Calculated properties

1. NH2/NH-terminated amorphous Si3N4 (4.3 NH2/nm², 4.3 NH/nm²), bis(ethylcyclopentadienyl)ruthenium adsorbed on a full inhibitor layer of trichloro(propyl)silane (bound by Si(nPr)Cl3 + H* → SiC3H7Cl2* + HCl; 2.6 per nm²), less one molecule per cell,, A = 1.16 nm² per cell: r2SCAN+rVV10 (remark: one patch of a glass that a learned potential made; the slab has a lower form) shortest distance from the molecule's H to an inhibitor's Cl 2.81 Å, height of the precursor's Ru above the undisturbed layer's top heavy atom 1.5 Å, net Bader charge of the adsorbed molecule 0.00 e